First-principles data

We ran PBEsol on HSE06 geometries on a Zr dopant on a Hf site in baddeleyite-type HfO2 (charge -1, spin 1/2, about C1 symmetry, nucleus: Hf with 7 O at 2.05 to 2.25 Å, 3.57 Å from the atom with the most spin) and found that its site spin magnetisation (Voronoi-cell integration) is 0.017 electrons. When a Ga dopant on a Si site in α-quartz SiO2 (charge +1, spin 1, about C1 symmetry, nucleus: Si with 4 O at 1.58 to 1.69 Å, 1.69 Å from the atom with the most spin, the higher in isotropic coupling's size of 2 such) is calculated with DD-PBE0 on HSE06 geometries (remark: HSE06, which gave the structure, may spread the hole too far), the site spin magnetisation (Voronoi-cell integration) is -0.013 electrons. When interstitial C in diamond cubic Si [Fd-3m] (charge +1, spin 1/2, about C2v symmetry, nucleus: Si with 1 C at 1.77 Å and 2 Si at 2.29 Å, 1.77 Å from the atom with the most spin) is calculated with r²SCAN on HSE06 geometries, the site spin magnetisation (Voronoi-cell integration) is 0.006 electrons. We ran DD-PBE0 on HSE06 geometries on an O-on-N antisite defect next to a Si-site vacancy in sinoite (Si2N2O) (charge 0, spin 1/2, about C1 symmetry, nucleus: Si with 2 O at 1.66 to 1.78 Å and 3 N at 1.81 to 1.94 Å, part of the defect, 1.93 Å from the atom with the most spin) and found that its site spin magnetisation (Voronoi-cell integration) is -0.002 electrons. We ran DFT-HSE06 on an As-site vacancy in zinc-blende GaAs (charge +2, spin 1/2, about C3v symmetry, nucleus: Ga with 4 As at 2.45 to 2.49 Å, 3.84 Å from the atom with the most spin, mean of 6 alike) (remark: this charge is never the stable one) and found that its site spin magnetisation (Voronoi-cell integration) is 0.007 electrons, its site-projected net spin of s character (PAW sphere) is 0.002 electrons, its p-orbital spin population in the atom's PAW sphere is 0.003 electrons and its Nd↑ − Nd↓ in the atom's PAW sphere is 0.001 electrons. When a C-on-Si antisite defect next to a Si-site vacancy in 4H-SiC (4H polytype, charge -2, spin 1, on the hexagonal site of Si and the quasi-cubic site of Si, about C1 symmetry, nucleus: Si with 4 C at 1.83 to 1.93 Å, 3.53 Å from the atom with the most spin) is calculated with r²SCAN on HSE06 geometries, the site spin magnetisation (Voronoi-cell integration) is 0.004 electrons. We ran DD-PBE0 on HSE06 geometries on Al on La's site in hexagonal La2O3 [P-3m1] (charge -1, spin 1/2, about Cs symmetry, nucleus: La with 7 O at 2.37 to 2.83 Å, 3.9 Å from the atom with the most spin) (remark: the cell is far too small for this state) and found that its site spin magnetisation (Voronoi-cell integration) is 0.054 electrons. We ran DFT-HSE06 on a Ge-site vacancy in zinc-blende SiGe (an ordered alloy, charge -3, spin 1/2, about C2v symmetry, nucleus: Si with 3 Ge at 2.44 to 2.46 Å, 3.1 Å from the atom with the most spin, mean of 2 alike) (remark: a lower, rearranged state exists; the state is in doubt) and found that its site spin magnetisation (Voronoi-cell integration) is 0.013 electrons, its site-projected net spin of s character (PAW sphere) is -0.003 electrons, its p-orbital spin population in the atom's PAW sphere is -0.004 electrons and its Nd↑ − Nd↓ in the atom's PAW sphere is 0.003 electrons. We ran DFT-HSE06 on an As dopant on a N site in β-Si3N4 (charge -3, spin 1/2, on the N site with 3 Si at a mean 1.74 Å, about C1 symmetry, nucleus: Si with 4 N at 1.71 to 1.75 Å, 3.44 Å from the atom with the most spin) (remark: this charge is never the stable one) and found that its site spin magnetisation (Voronoi-cell integration) is 0.007 electrons, its site-projected net spin of s character (PAW sphere) is 0.001 electrons, its p-orbital spin population in the atom's PAW sphere is 0.003 electrons and its Nd↑ − Nd↓ in the atom's PAW sphere is 0.001 electrons. We ran DFT-HSE06 on a N dopant on an O site in rutile SnO2 [No. 136] (charge +2, spin 1/2, about C1 symmetry, nucleus: Sn with 5 O at 2.02 to 2.06 Å and 1 N at 2.25 Å, 2.25 Å from the atom with the most spin) (remark: this charge is never the stable one) and found that its site spin magnetisation (Voronoi-cell integration) is -0.004 electrons, its site-projected net spin of s character (PAW sphere) is -0.004 electrons, its p-orbital spin population in the atom's PAW sphere is -0.005 electrons and its f component of the site's PAW-sphere spin magnetisation is 0.002 electrons. When a single vacancy next to an interstitial H atom in cubic C [No. 227] (charge -1, spin 1, about C3v symmetry, nucleus: C with 3 C at 1.49 to 1.50 Å, with the most spin, mean of 3 alike) is calculated with r²SCAN on HSE06 geometries, the site spin magnetisation (Voronoi-cell integration) is 0.489 electrons. We ran r²SCAN on HSE06 geometries on a vacancy of Ge next to a vacancy of Ge in diamond-cubic Ge [Fd-3m] (at the measured lattice, charge -1, spin 1/2, about Cs symmetry, nucleus: Ge with 3 Ge at 2.48 to 2.50 Å, with the most spin, mean of 2 alike) (remark: this charge is never the stable one; may be spin-contaminated) and found that its site spin magnetisation (Voronoi-cell integration) is 0.156 electrons. We ran PBEsol on HSE06 geometries on a Hf-site vacancy next to an O-site vacancy in monoclinic Hf1 O4 Zr1 [No. 7] (polar orthorhombic phase, Hf and Zr in alternate (001) planes, charge -3, spin 1/2, on the O site with 2 Hf and 1 Zr at a mean 2.11 Å, about C1 symmetry, nucleus: Hf with 7 O at 2.04 to 2.24 Å, 3.4 Å from the atom with the most spin) and found that its site spin magnetisation (Voronoi-cell integration) is 0.006 electrons. We ran DD-PBE0 on HSE06 geometries on a Fe dopant on a Ti site in anatase (TiO2) (charge 0, spin 2, about D2d symmetry, nucleus: Fe with 6 O at 1.83 to 1.98 Å, part of the defect and with the most spin) and found that its site spin magnetisation (Voronoi-cell integration) is 3.453 electrons.